First-principles data

GGA-PBE gives a sheet of Bi2Sb2Se3Te3 an electron affinity of 4.70 eV.

rVV10 predicts that a 2D sheet of BiSbSeTe₂ has an electron affinity of 4.50 eV.

r2SCAN+rVV10 gives a film, in (001) orientation, of silver chloride (AgCl) (approximately 11 Å thick, with Na on the outermost Ag sites) an electron affinity of 2.52 eV.

r²SCAN gives the (100) facet of titanium chromium oxide (TiCrO₄) (Pmn2₁) (film thickness 4.4 Å) an electron affinity of 5.06 eV.